{"compound": "Ti4O5", "space_group": "I4/m", "method": "PBEsol+DMFT", "largest long-lived d-shell local moment in the paramagnetic state [μB]": 0.171, "maximum instantaneous local moment of a d shell [μB]": 1.434, "QP mass enhancement": 1.356}
{"compound": "Co₂CrNPd", "space_group": "P4/mmm", "system": "ε_[001] = +0.8%, uniaxial", "method": "PBEsol+DMFT", "largest long-lived d-shell local moment in the paramagnetic state [μB]": 3.177, "maximum instantaneous local moment of a d shell [μB]": 3.499}
{"compound": "BaGaPd₂", "space_group": "R3̄m", "system": "-1% (0001) biaxial strain", "method": "PBEsol+DMFT", "largest long-lived d-shell local moment in the paramagnetic state [μB]": 0.015, "maximum instantaneous local moment of a d shell [μB]": 0.603, "QP mass enhancement": 1.006}
{"compound": "RuNi3Cu3", "space_group": "I4mm", "method": "PBEsol+DMFT", "largest long-lived d-shell local moment in the paramagnetic state [μB]": 0.296, "maximum instantaneous local moment of a d shell [μB]": 1.579, "QP mass enhancement": 1.933}
{"compound": "AsFe₂O", "space_group": "Imma", "method": "PBEsol+DMFT", "largest long-lived d-shell local moment in the paramagnetic state [μB]": 2.291, "maximum instantaneous local moment of a d shell [μB]": 2.651}
{"compound": "A15 SnV₃", "space_group": "Pm3̄n", "method": "PBEsol+DMFT", "largest long-lived d-shell local moment in the paramagnetic state [μB]": 0.411, "maximum instantaneous local moment of a d shell [μB]": 1.961, "QP mass enhancement": 1.435}
{"compound": "Mn3Pt7", "space_group": "C2/m", "system": "-3% uniaxial strain along [010], other dimensions held", "method": "PBEsol+DMFT", "largest long-lived d-shell local moment in the paramagnetic state [μB]": 3.874, "maximum instantaneous local moment of a d shell [μB]": 3.986}
{"compound": "MnAg2", "space_group": "C2/m", "system": "+1.5% biaxial strain in the (010) plane, other dimensions held", "method": "PBEsol+DMFT", "largest long-lived d-shell local moment in the paramagnetic state [μB]": 3.826, "maximum instantaneous local moment of a d shell [μB]": 3.900}
{"compound": "Ti4PtGa", "space_group": "I422", "system": "on the lattice of Zr4PtGa", "method": "PBEsol+DMFT", "largest long-lived d-shell local moment in the paramagnetic state [μB]": 0.451, "maximum instantaneous local moment of a d shell [μB]": 1.714, "QP mass enhancement": 1.378}
{"compound": "MnFe3N4", "space_group": "Amm2", "method": "PBEsol+DMFT", "largest long-lived d-shell local moment in the paramagnetic state [μB]": 0.904, "maximum instantaneous local moment of a d shell [μB]": 2.143, "QP mass enhancement": 1.707}
{"compound": "AgAlSe₄Ti", "space_group": "I4̄", "method": "PBEsol+DMFT", "largest long-lived d-shell local moment in the paramagnetic state [μB]": 0.000, "maximum instantaneous local moment of a d shell [μB]": 1.485}
{"compound": "Co₂HfPd₂Zn₂Zr", "space_group": "P4̄m2", "method": "PBEsol+DMFT", "largest long-lived d-shell local moment in the paramagnetic state [μB]": 0.345, "maximum instantaneous local moment of a d shell [μB]": 1.428, "QP mass enhancement": 1.363}
{"compound": "CoIr₄Pd₃Sr₈", "space_group": "R3m", "method": "PBEsol+DMFT", "largest long-lived d-shell local moment in the paramagnetic state [μB]": 1.252, "maximum instantaneous local moment of a d shell [μB]": 1.684, "QP mass enhancement": 2.443}
{"compound": "Ni2CuSn", "space_group": "Fm-3m", "system": "+2% uniaxial strain along [110]", "method": "PBEsol+DMFT", "largest long-lived d-shell local moment in the paramagnetic state [μB]": 0.063, "maximum instantaneous local moment of a d shell [μB]": 0.935, "QP mass enhancement": 1.278}
{"compound": "Al₃NiTi", "space_group": "P3m1", "system": "using the TiAgAl₃ cell parameters", "method": "PBEsol+DMFT", "largest long-lived d-shell local moment in the paramagnetic state [μB]": 0.346, "maximum instantaneous local moment of a d shell [μB]": 1.705, "QP mass enhancement": 1.263}
{"compound": "Al₃Fe₄Mn", "space_group": "P4/mmm", "system": "ε_[001] = -1%, uniaxial", "method": "PBEsol+DMFT", "largest long-lived d-shell local moment in the paramagnetic state [μB]": 1.758, "maximum instantaneous local moment of a d shell [μB]": 2.524}
{"compound": "Co₂Si₂Zr", "space_group": "I4/mmm", "system": "-1.5% (100) biaxial strain", "method": "PBEsol+DMFT", "largest long-lived d-shell local moment in the paramagnetic state [μB]": 0.139, "maximum instantaneous local moment of a d shell [μB]": 1.347, "QP mass enhancement": 1.244}
{"compound": "MgCuZn2O4", "space_group": "I-42m", "method": "PBEsol+DMFT", "largest long-lived d-shell local moment in the paramagnetic state [μB]": 0.946, "maximum instantaneous local moment of a d shell [μB]": 0.977}
{"compound": "α-B₂Mo", "space_group": "P6/mmm", "system": "+1.5% (112̄0) biaxial strain", "method": "PBEsol+DMFT", "largest long-lived d-shell local moment in the paramagnetic state [μB]": 0.156, "maximum instantaneous local moment of a d shell [μB]": 1.749, "QP mass enhancement": 1.143}
{"compound": "AgAlMoPt", "space_group": "F4̄3m", "method": "PBEsol+DMFT", "largest long-lived d-shell local moment in the paramagnetic state [μB]": 0.688, "maximum instantaneous local moment of a d shell [μB]": 1.905, "QP mass enhancement": 1.359}
{"compound": "Co₂FeNi₆", "space_group": "C2/m", "method": "PBEsol+DMFT", "largest long-lived d-shell local moment in the paramagnetic state [μB]": 2.350, "maximum instantaneous local moment of a d shell [μB]": 2.652}
{"compound": "Cr₃Pt", "space_group": "Pm3̄m", "method": "PBEsol+DMFT", "largest long-lived d-shell local moment in the paramagnetic state [μB]": 0.519, "maximum instantaneous local moment of a d shell [μB]": 2.131, "QP mass enhancement": 1.523}
{"compound": "F₂H₄MnO₂", "space_group": "C2/m", "method": "PBEsol+DMFT", "largest long-lived d-shell local moment in the paramagnetic state [μB]": 4.901, "maximum instantaneous local moment of a d shell [μB]": 4.910}
{"compound": "La₂Pd₃Sb₄Zn", "space_group": "P4̄m2", "method": "PBEsol+DMFT", "largest long-lived d-shell local moment in the paramagnetic state [μB]": 0.019, "maximum instantaneous local moment of a d shell [μB]": 0.690, "QP mass enhancement": 1.007}